Calculated properties

cubic ruthenium (Ru) (Fm$\bar{3}$m) by GFN1-xTB (tight binding) → longitudinal sound speed in the polycrystalline material 5.920 km/s, v$_{t}$ (polycrystal) 3.570 km/s, Debye temperature Θ$_{D}$ from the average sound velocity 487.1 K [lab value: Ru (P63/mmc): Debye temperature = 600 K (0 K); Ru (hcp, P63/mmc): longitudinal speed of sound = 6530 m/s, or 6.53 km/s (293 K), transverse speed of sound = 3740 m/s]
orthorhombic Ag$_{2}$GeSiTe$_{4}$ (Ama2) by DFT (PBEsol) → atomic volume 30.9 Å³/atom
CoNiSi2 (P21), +5.4% shear strain between [010] and [001] by rSCAN → calculated electronic band gap 0.00 eV
Hf8NiAu3 (P4/mmm) by PET-OMat-S (machine-learned potential) → formation enthalpy -0.42 eV/atom